DFT results

Ti<sub>4</sub>FeRh (space group P4/mmm, #123), [110] axis strained uniaxially by -1.5% | r²SCAN | lattice parameter along the a axis 3.003 Å | c 9.713 Å | ρ 6.641 g cm⁻³ | mean nearest-neighbor separation 2.597 Å | distance from rhodium to the closest atom in its first coordination shell 2.641 Å | maximum first-shell Rh–neighbour separation r<sub>max</sub> 2.677 Å